Compound	Symmetry	Case	Functional	Result
Ni	Fm-3m	solute Cd on the (111) surface, unreconstructed, with the B step (close-packed, with a triangular microfacet), on the vicinal (332) surface with terraces 11.3 Å wide, one Cd per 7.3 Å of step, with Cd in place of a top-layer Ni atom at the step's foot	GGA-PBEsol	z − z(unrelaxed step edge) -1.71 Å; in-plane offset Δx from the unrelaxed step edge in the step-down direction 0.87 Å; d_min(Cd-Ni) 2.49 Å
Cu	Fm-3m	solute In on the (111) surface, unreconstructed, with the A step (close-packed, with a square microfacet), on the vicinal (557) surface with terraces 12.4 Å wide, one In per 7.6 Å of step, with In in place of a step-edge Cu atom	GGA-PBEsol	z − z(unrelaxed step edge) 0.25 Å; in-plane offset Δx from the unrelaxed step edge in the step-down direction 0.12 Å; d_min(In-Cu) 2.60 Å
Mo	Im-3m	solute Mn on the (110) surface, unreconstructed, with the step along [1-11], on the vicinal (5 4 -1) surface with terraces 11.5 Å wide, one Mn per 8.1 Å of step, with Mn in place of a step-edge Mo atom	GGA-PBEsol	z − z(unrelaxed step edge) -0.23 Å; in-plane offset Δx from the unrelaxed step edge in the step-down direction -0.13 Å; d_min(Mn-Mo) 2.48 Å
Ru	P6_3/mmc	adsorbed atomic H on the (0001) surface, unreconstructed, with the A step (close-packed, with a square microfacet), on the vicinal (01-19) surface with terraces 10.5 Å wide on average, between A and B steps in turn, one H per 8.1 Å of step, with H at the step, bonded to 2 Ru of the step's edge	GGA-PBEsol	z − z(unrelaxed step edge) 0.95 Å; in-plane offset Δx from the unrelaxed step edge in the step-down direction 0.55 Å; d_min(H-Ru) 1.80 Å
Rh	Fm-3m	adsorbed atomic O on the (111) surface, unreconstructed, with the B step (close-packed, with a triangular microfacet), on the vicinal (332) surface with terraces 12.3 Å wide, one O per 8.0 Å of step, with O at the step, bonded to 2 Rh of the step's edge and 1 Rh of the step's foot	GGA-PBEsol	z − z(unrelaxed step edge) -0.06 Å; in-plane offset Δx from the unrelaxed step edge in the step-down direction 1.25 Å; d_min(O-Rh) 1.96 Å
Pd	Fm-3m	solute In on the (111) surface, unreconstructed, with the B step (close-packed, with a triangular microfacet), on the vicinal (332) surface with terraces 12.7 Å wide, one In per 8.2 Å of step, with In in place of a step-edge Pd atom	GGA-PBEsol	z − z(unrelaxed step edge) 0.02 Å; in-plane offset Δx from the unrelaxed step edge in the step-down direction -0.04 Å; d_min(In-Pd) 2.73 Å
Pt	Fm-3m	adsorbed atomic S on the (111) surface, unreconstructed, with the A step (close-packed, with a square microfacet), on the vicinal (557) surface with terraces 13.6 Å wide, one S per 8.3 Å of step, with S at the step, in an fcc hollow, bonded to 2 Pt of the step's foot and 1 Pt of the terrace	GGA-PBEsol	z − z(unrelaxed step edge) -0.60 Å; in-plane offset Δx from the unrelaxed step edge in the step-down direction 2.41 Å; d_min(S-Pt) 2.26 Å